DFT results

monoclinic AgCuGeSe$_{3}$(010) surface [Cc], 6.0 Å thick | HISS | theoretical smallest direct gap: 0.903 eV
hexagonal Sr$_{3}$AuIn$_{3}$Ge$_{2}$(10$\bar{1}$0) surface [P$\bar{6}$2m], 19.6 Å thick | HSE06 | density of states within about 0.2 eV of the Fermi level: 0.265 states/eV per atom
tetragonal LaNiO$_{2}$ [P4/mmm], palladium-for-nickel substitution (PdNi), 1-in-8 replacement | PBEsol+DMFT | largest lasting moment of a d shell in the paramagnet: 0.883 μB | largest instantaneous moment of a d shell: 1.082 μB
rhombohedral Y$_{8}$Ge$_{3}$PS$_{4}$ [R$\bar{3}$m], neutral interstitial phosphorus (P$_{i}$), 32-site supercell | r2SCAN | largest shift of a host atom: 0.452 Å
MnIr4 [I4/m], (001) surface, 5.7 Å film | BLYP (remark: not the ground state; doubtful: it includes the strain energy of another functional's geometry) | surface energy: 2.34 J/m²
monoclinic BaI$_{2}$O$_{6}$(010) surface [C2/c], 7.9 Å thick | vdW-DF-cx | electron affinity: 2.88 eV
Ti2Co3Si [P63/mmc], Zr substituting for Ti, 1 in 12 | PBEsol | substitution energy: 0.08 eV
monoclinic SnSi$_{2}$GeSe$_{8}$ [C2] | PBEsol (remark: doubtful) | mean electron effective mass: 0.60 electron masses
monoclinic Sn$_{2}$GeSi$_{3}$C$_{2}$ [Pm] | HSE06 (remark: doubtful: it includes the strain energy of another functional's geometry) | formation energy: 0.63 eV per atom
tetragonal Sc$_{8}$Fe$_{2}$InGa$_{5}$ [I4/mmm] | r2SCAN | density: 5.352 g/cm³ | mean distance to the nearest neighbour: 2.836 Å | lattice constant a: 4.593 Å | lattice constant c: 27.50 Å | mean distance from Ga to its 14 nearest neighbours: 3.087 Å | mean distance from In to its 14 nearest neighbours: 3.174 Å
orthorhombic Ta$_{5}$Mo$_{3}$ [Pmm2], neutral tantalum antisite on the molybdenum site (TaMo) (next to 4 Mo and 4 Ta), 32-site supercell | r2SCAN | mean outward shift of the defect site's first shell of neighbours: 0.032 Å | largest shift of a host atom: 0.033 Å
CsBH$_{4}$, (001) surface slab, film thickness ~14 Å, plane indexed on the ordered lattice, Cl replacing the outermost H atoms | BLYP | ionization potential: 3.90 eV